When a Pb substitutional on In (Pb_In) in In2GaBSb4 [Pmm2] (1 out of 8) is calculated with hybrid DFT (HSE06), the DOS near EF (about ±0.4 eV) is 0.146 states/eV per atom.
We ran DFT (r2SCAN) on neutral antisite Fe on the Ir sublattice (Fe_Ir) in NbFeIr2 [P4/mmm] (supercell of 32 atoms) and found that its DOS near EF (about ±0.4 eV) is 0.636 states/eV per atom, its spin polarisation in the vicinity of the Fermi level is -36.59 %, its cell spin magnetic moment is 22.18 μ_B and its largest local spin magnetic moment μ_spin is 2.843 μ_B.
When neutral antisite Sb on the Rh sublattice (Sb_Rh) (5-fold site) in Ba2Rh3PdSb4 [P-4m2] (supercell of 30 atoms) is calculated with r2SCAN+SOC, the DOS near EF (about ±0.4 eV) is 0.545 states/eV per atom.
When neutral antisite Ag on the Sc sublattice (Ag_Sc) in ScHfAg4 [P4/mmm] (supercell of 24 atoms) is calculated with r2SCAN+rVV10, the DOS near EF (about ±0.4 eV) is 0.470 states/eV per atom.
We ran TM on PdAuIn2 [P4/mmm] (remark: doubtful) and found that its DOS near EF (about ±0.4 eV) is 0.271 states/eV per atom.
When Au4Ag3Bi [Pmma] is calculated with r2SCAN+SOC (remark: doubtful), the DOS near EF (about ±0.4 eV) is 0.281 states/eV per atom.
We ran DFT (r2SCAN) on Zn substituting for Au in PdAuAg6 [P-6m2] (1 in 6) and found that its DOS near EF (about ±0.4 eV) is 0.253 states/eV per atom.
When δ-Pd2Al3 [P-3m1] is calculated with MS-PBEl, the DOS near EF (about ±0.4 eV) is 0.241 states/eV per atom.
We ran hybrid DFT (HSE06) on an Ag substitutional on Pt (Ag_Pt) in Pt2ZnGa2 [P-3m1] (Ag doping level: 5.56%) and found that its DOS near EF (about ±0.4 eV) is 0.270 states/eV per atom.
We ran AM05 on the neutral Zn vacancy (V_Zn) (site 1 of 3) in Au4Zn3In [P4/mmm] (supercell of 32 atoms) (remark: doubtful) and found that its DOS near EF (about ±0.4 eV) is 0.283 states/eV per atom.
We ran BEEF-vdW on Mg3CdPdPtCu6 [R3m] and found that its DOS near EF (about ±0.4 eV) is 0.313 states/eV per atom.
We ran HSEsol on a Hf substitutional on Nb (Hf_Nb) in Y2NbIr3 [P63/mmc] (1 out of 6) and found that its DOS near EF (about ±0.4 eV) is 0.498 states/eV per atom.
We ran N12 on Sn substituting for Zn in Ni9ZnSb2 [P4/mmm] (1 in 4) and found that its DOS near EF (about ±0.4 eV) is 0.775 states/eV per atom, its cell spin magnetic moment is 0.001 μ_B and its largest local spin magnetic moment μ_spin is 0.000 μ_B.
We ran hybrid DFT (HSE06) on Zr5MnSb2 [I4/mcm] and found that its DOS near EF (about ±0.4 eV) is 0.608 states/eV per atom, its spin polarisation in the vicinity of the Fermi level is 32.51 % and its largest local spin magnetic moment μ_spin is 3.418 μ_B.
We ran DFT (LDA) on the neutral Cr vacancy (V_Cr) in HfWCr4 [F-43m] (supercell of 24 atoms) and found that its DOS near EF (about ±0.4 eV) is 0.934 states/eV per atom.
When a neutral Al vacancy in PtCu2Al [P4/mmm] (32-atom cell) is calculated with DFT (r2SCAN), the DOS near EF (about ±0.4 eV) is 0.304 states/eV per atom.
We ran DFT (r2SCAN) on neutral antisite Pd on the Pt sublattice (Pd_Pt) in HfPtPdCu [I-4m2] (supercell of 32 atoms) and found that its DOS near EF (about ±0.4 eV) is 0.343 states/eV per atom.
When a neutral Pd vacancy (next to 4 Mg and 8 Pd) in MgNbPd6 [P4/mmm] (32-atom cell) is calculated with hybrid DFT (HSE06), the DOS near EF (about ±0.4 eV) is 0.218 states/eV per atom.
When a Sn substitutional on Al (Sn_Al) (next to 6 Al, 3 Ta and 3 Zr) in Zr3Ta3Al2C4 [P3m1] (1 out of 6) is calculated with HSE12, the DOS near EF (about ±0.4 eV) is 0.241 states/eV per atom.
When Sr2CuO3 [Immm] is calculated with hybrid DFT (HSE06), the DOS near EF (about ±0.4 eV) is 0.090 states/eV per atom.
We ran DFT (r2SCAN) on V4PS8 [F-43m] and found that its DOS near EF (about ±0.4 eV) is 0.401 states/eV per atom, its spin polarisation in the vicinity of the Fermi level is -54.54 % and its largest local spin magnetic moment μ_spin is 0.955 μ_B.
We ran optPBE-vdW on Sc substituting for V (site 1 of 3) in V5S8 [C2/m] (1 in 10) and found that its DOS near EF (about ±0.4 eV) is 0.644 states/eV per atom, its spin polarisation in the vicinity of the Fermi level is 10.16 %, its cell spin magnetic moment is 1.391 μ_B and its largest local spin magnetic moment μ_spin is 1.534 μ_B.
When neutral antisite Ti on the Pd sublattice (Ti_Pd) (14-fold site) in Ti3Pd4 [R-3] (supercell of 28 atoms) is calculated with vdW-DF3-opt2, the DOS near EF (about ±0.4 eV) is 1.168 states/eV per atom.
We ran DFT (r2SCAN) on Sc2RuZn4 [P4/nmm] and found that its DOS near EF (about ±0.4 eV) is 0.245 states/eV per atom.
We ran hybrid DFT (HSE06) on GeCr2VSe6 [R3] and found that its DOS near EF (about ±0.4 eV) is 0.162 states/eV per atom, its spin polarisation in the vicinity of the Fermi level is 49.62 % and its largest local spin magnetic moment μ_spin is 3.136 μ_B.
We ran DFT-PBEsol on the neutral Co vacancy (V_Co) (site 3 of 5) in LaHfCo10 [Pmmm] (supercell of 24 atoms) and found that its DOS near EF (about ±0.4 eV) is 1.337 states/eV per atom, its spin polarisation in the vicinity of the Fermi level is -57.92 %, its cell spin magnetic moment is 24.37 μ_B and its largest local spin magnetic moment μ_spin is 1.473 μ_B.
When neutral antisite Ni on the Al sublattice (Ni_Al) (next to 6 Al, 4 Co, 2 Ni and 2 Ru) in Ru2Co3NiAl6 [Pmmm] (supercell of 24 atoms) is calculated with DFT (r2SCAN) (remark: doubtful), the DOS near EF (about ±0.4 eV) is 0.459 states/eV per atom, the spin polarisation in the vicinity of the Fermi level is -5.07 %, the cell spin magnetic moment is 2.953 μ_B and the largest local spin magnetic moment μ_spin is 0.952 μ_B.
We ran BEEF-vdW on Cu3ZnTe4 [P-43m] and found that its DOS near EF (about ±0.4 eV) is 0.600 states/eV per atom.
When neutral antisite Ca on the La sublattice (Ca_La) in BaCa2LaNi [P4/mmm] (supercell of 30 atoms) is calculated with DFT (LDA), the DOS near EF (about ±0.4 eV) is 1.014 states/eV per atom.
When Fr2TaCl6 [Fm-3m] is calculated with DFT-PBEsol, the DOS near EF (about ±0.4 eV) is 0.808 states/eV per atom.
When SrMnAsO6 [P312] is calculated with DFT-PBEsol, the DOS near EF (about ±0.4 eV) is 0.308 states/eV per atom, the spin polarisation in the vicinity of the Fermi level is 99.62 % and the largest local spin magnetic moment μ_spin is 1.855 μ_B.
When ScZrGa4 [Imm2] is calculated with N12, the DOS near EF (about ±0.4 eV) is 0.429 states/eV per atom.